{"formula": "SiOCH model surface of methylated a-SiO2 (2.8 Si-CH3/nm², 1.4 OH/nm²)", "case": "tricarbonyl(trimethylenemethane)ruthenium adsorbed on a full inhibitor layer of butyltrihydroxysilane (bound by Si(nBu)(OH)3 → SiC4H11O3* + H*; 2.8 per nm²), less one molecule per cell,, 1.45 nm² supercell, gas pressure 10 Pa", "xc": "transition-state theory on optB88-vdW//r2SCAN+rVV10", "remark": "not checked against measurements; one patch of a glass that a learned potential made; the slab may have a lower form; with estimated vibrations", "log10 of the equilibrium fractional coverage of the molecular (non-dissociated) precursor state at 250 °C, ignoring its reactions": -4.9}
{"formula": "amorphous HfO2 surface with an OH density of 6.7 nm⁻²", "case": "acetic acid adsorbed, 1.19 nm² supercell, gas pressure 10 Pa", "xc": "transition-state theory on HSE06-D3(BJ)//r2SCAN+rVV10", "remark": "not checked against measurements; one patch of a glass that a learned potential made", "log10 of the equilibrium fractional coverage of the molecular (non-dissociated) precursor state at 250 °C, ignoring its reactions": -1.2}
{"formula": "β-trisilicon tetranitride", "case": "vacancy on the nitrogen sublattice complexed with a silicon-on-nitrogen antisite defect, N sites: CN = 3 to Si, d_avg = 1.73 Å, and CN = 3 to Si, d_avg = 1.74 Å, M = 0 μB (q = +2), 1 μB (q = +1), metastable at q = +2", "xc": "hybrid DFT (HSE06)", "(+1/+2) charge transition level above the VBM [eV]": 1.45, "(+1/+2) charge transition level below the CBM [eV]": 4.32}
{"formula": "a (101) superlattice of rutile TiO2 and ZrO2", "case": "2 and 1 cation planes in turn, stress-free, space group P21/c, the ideal rutile cell's axes, single domain at 0 K and fixed strain", "xc": "DFT (LDA)", "remark": "the same calculation in r2SCAN+rVV10 missed its lab check; the rutile cell can't hold a distortion that may lower it; undoped rutile TiO2 comes out much too soft", "dielectric constant perpendicular to the layers from a finite difference between ±1 MV/cm": 94.9, "change in cross-plane polarization from 0 to 1 MV/cm [μC cm⁻²]": 8.31, "energy storage density (ESD) for a cross-plane field of 1 MV/cm [J/cm³]": 4.12}
{"formula": "F segregated at the Σ3 (112)[1-10] symmetric tilt grain boundary in fcc Al", "case": "1 solute atom per 0.78 nm²", "xc": "DFT (r2SCAN)", "remark": "only its sign was checked against measurements", "effect of solute on work of separation, per solute atom, Rice-Wang (positive = cohesion-enhancing, negative = embrittling), ground-state solute site on either fracture surface [eV]": -1.45, "solute-induced change in work of separation, with the solute at its most stable site on either fracture surface [J/m^2]": -0.30}
{"formula": "diamond cubic Si", "sg": "Fd-3m", "case": "C on Si's site next to a vacancy of Si, charge -1, spin 1/2, about Cs symmetry", "xc": "r2SCAN on HSE06 geometries", "N↑ − N↓ summed over all C atoms [electrons]": 0.03, "N↑ − N↓ summed over all Si atoms [electrons]": 0.97}
{"formula": "TiN(111), with a full layer of O in the places of the next N, and H on one O in three", "case": "tetrakis(dimethylamido)hafnium adsorbed, 0.93 nm² cell", "xc": "rev-vdW-DF2//r2SCAN+rVV10", "remark": "not checked against measurements; a lower, reacted state exists", "E_ads of the molecule (negative = bound) [eV]": -0.55}
{"formula": "decomposition of adsorbed Al(acac) to adsorbed Al and adsorbed acac on the (111) surface of copper", "case": "acac: acetylacetonate", "xc": "optB88-vdW//rev-vdW-DF2", "remark": "this method puts whole depositions too far uphill", "reaction energy with each species adsorbed separately [eV]": 2.32}